Simulation summary

| crystal | system | theory | remark | result |
|---|---|---|---|---|
| β-Si3N4(0001) with a mixed termination of 6.0 NH2 nm⁻² and 6.0 NH nm⁻² | etch step (*N)SnF3 + HF(g) → *NH + SnF4(g) (HF breaking the last Sn-N back bond; once the site has reacted with 2 HF; Sn in place of the reacting Si atom; the site also has a dative bond to *NH; the site also has a dative bond to *NH2), 1.50 nm² slab model | HSE06-D3(BJ)//r2SCAN+rVV10 | r2SCAN+rVV10 missed its lab check on barriers | reaction barrier measured from the adsorbed initial state 1.46 eV |
| slab of Ge(111) whose top-layer atoms are each capped with one H | etch step (*Ge)SiBr3 + HF(g) + H2O(g) → *GeH + H2O(g) + SiBr3F(g) (HF breaking the last Si-Ge back bond, with H2O as the proton's relay), 1.25 nm² slab model | HSE06-D3(BJ)//r2SCAN+rVV10 with a ωB97M-V cluster correction | r2SCAN+rVV10 missed its lab check on barriers; a higher saddle may lie on the way; the saddle covers only a later part of the step | reaction barrier measured from the adsorbed initial state 1.93 eV; ΔETS vs. isolated reactants 1.21 eV |
| a-SiO2 (4.1 OH/nm²) | etch step (*O)3SiF + HCl(g) + NH3(g) → (*O)2SiClF + *OH + NH3(g) (HCl breaking the Si-O back bond, with NH3 as the proton's relay), cleavage of the 1.63 Å bond of the Si initially coordinated by F at 1.58 Å and O at 1.60, 1.61 and 1.63 Å, cell area 1.45 nm² | HSE06-D3(BJ)//r2SCAN+rVV10 | r2SCAN+rVV10 missed its lab check on barriers; a higher saddle may lie on the way; a proton is already shared or passed in the adsorbed state; one patch of a glass that a learned potential made; one site of one small amorphous model; the reference surface relaxed to a lower form; the saddle covers only a later part of the step; the surface is metastable, as it has a lower form | reaction barrier measured from the adsorbed initial state 1.53 eV |
| (100) silicon with a 2×1 dimer reconstruction and every dimer atom singly H-terminated | etch step (*Si)2(*SiH)SiF + HF(g) + H2O(g) → (*Si)2SiF2 + *SiH2 + H2O(g) (HF breaking the Si-Si dimer bond, with H2O as the proton's relay; doped with P; P in place of a subsurface Si, two bonds from the site), 1.18 nm² slab model | rev-vdW-DF2//r2SCAN+rVV10 | r2SCAN+rVV10 missed its lab check on barriers; a higher saddle may lie on the way; a state is metallic, and so sensitive to the k-mesh; for very heavy doping, and the dopant's effect is uncertain by about 0.1 eV; the saddle covers only part of the step | reaction barrier measured from the adsorbed initial state 1.16 eV |